DFT results

compound	symmetry	case	functional	remark	bulk elastic modulus [GPa]
YbZn2P2	P-3m1, trigonal	-	PBEsol	-	80
MnFe6Ni	Pmm2, orthorhombic	-	PET-OMat-S (machine-learned potential)	-	128
SrHfTeO6	P312, trigonal	-	PBEsol	-	95
Pt2Ga	P63/mmc	-	PBEsol	-	226
FeMnPtAu5	Pmm2, orthorhombic	-	PBEsol	-	171
Sc2PtCoGa4	Amm2, orthorhombic	-	MACE-MPA-0 (machine-learned potential)	-	113
MnAgCuAl	F-43m	-	MACE-MPA-0 (machine-learned potential)	-	110
half-Heusler ScNiSb	F-43m	-	AM05+U	-	115
Co3Zn2B2	Cmmm, orthorhombic	-	r2SCAN	doubtful	176
Ca2Cu2Zn	Immm	-	MACE-MPA-0 (machine-learned potential)	-	42
PtPd2Au	P4/mmm, tetragonal	-	LDA	-	237
WB (tungsten monoboride)	I41/amd, tetragonal	on the lattice of MnB	PET-OMat-S (machine-learned potential)	-	834